Calculated properties

Within ωB97M-V//ωB97X-D3(BJ), the gas-phase dissociation TiF(NMe2) → Ti(NMe2) + F (remark: not checked against measurements; a ground state's spin is unsure) is found to have a 0 K bond dissociation energy of 6.50 eV.

Within CCSD(T)//ωB97X-D3(BJ), the gas-phase dissociation GeMe3F → GeMe3 + F (remark: not checked against measurements) is found to have a 0 K bond dissociation energy of 5.83 eV.

the gas-phase dissociation Si(OMe)3(O2CH) → Si(OMe)2(O2CH) + OCH3 was studied in PBE0-D3(BJ)//ωB97X-D3(BJ) (remark: not checked against measurements), where its 0 K bond dissociation energy equals 4.73 eV.

the gas-phase dissociation OsOCl2 → OsOCl + Cl was studied in B2GP-PLYP-D3(BJ)//ωB97X-D3(BJ) (remark: not checked against measurements; includes a large, rough spin-orbit shift), where its 0 K bond dissociation energy equals 3.79 eV.

Within r²SCAN-D4//ωB97X-D3(BJ), the gas-phase dissociation Ir(acac)(C4H6) → Ir(acac) + 1,3-C4H6 (acac: acetylacetonato, ligand: butadiene) (remark: not checked against measurements) is found to have a 0 K bond dissociation energy of 4.24 eV.

the gas-phase dissociation ZrH4 → ZrH3 + H was studied in ωB97M-V//ωB97X-D3(BJ) (remark: not checked against measurements), where its 0 K bond dissociation energy equals 3.07 eV.

the gas-phase dissociation AlMe3(AsH3) → AlMe2(AsH3) + CH3 was studied in ωB97M-V//ωB97X-D3(BJ) (remark: not checked against measurements), where its 0 K bond dissociation energy equals 3.70 eV.

Within B2GP-PLYP-D3(BJ)//ωB97X-D3(BJ), the dissociation of gaseous C6F12O into CF3CFC(O)CF2CF3 and CF3 (parent molecule: perfluoro(2-methyl-3-pentanone)) (remark: not checked against measurements) is found to have a 0 K bond dissociation energy of 3.34 eV.

the gas-phase dissociation nBu → nPr + CH2 (parent molecule: butyl radical) was studied in CCSD(T)//ωB97X-D3(BJ) (remark: not checked against measurements), where its 0 K bond dissociation energy equals 4.16 eV.

Within B2GP-PLYP-D3(BJ)//ωB97X-D3(BJ), the gas-phase dissociation EtCHO → CH3CH2CO + H (parent molecule: propanal) (remark: not checked against measurements) is found to have a 0 K bond dissociation energy of 3.68 eV.

the removal of one hydrogen atom from an isolated GaHCl2 molecule to leave GaCl2 was studied in CCSD(T)//ωB97X-D3(BJ) (remark: not checked against measurements), where its 0 K bond dissociation energy equals 3.33 eV.

Within PBE0-D3(BJ)//ωB97X-D3(BJ), the removal of one oxygen atom from an isolated BOCl2 molecule to leave BCl2 (remark: not checked against measurements) is found to have a 0 K bond dissociation energy of 5.77 eV.

Within CCSD(T)//ωB97X-D3(BJ), the gas-phase dissociation InH3(OMe2) → InH2(OMe2) + H (remark: not checked against measurements) is found to have a 0 K bond dissociation energy of 3.15 eV.

the dissociation of gaseous RuCl2(NH2) into RuCl2 and NH2 was studied in CCSD(T)//ωB97X-D3(BJ) (remark: not checked against measurements), where its 0 K bond dissociation energy equals 2.20 eV.

the gas-phase dissociation SiCl3(OSiMe3) → SiCl2(OSiMe3) + Cl was studied in r²SCAN-D4//ωB97X-D3(BJ) (remark: not checked against measurements), where its 0 K bond dissociation energy equals 4.70 eV.

Within B2GP-PLYP-D3(BJ)//ωB97X-D3(BJ), the gas-phase dissociation InMe3(NCMe) → InMe3 + MeCN (NCMe: acetonitrile) (remark: not checked against measurements) is found to have a 0 K bond dissociation energy of 0.48 eV.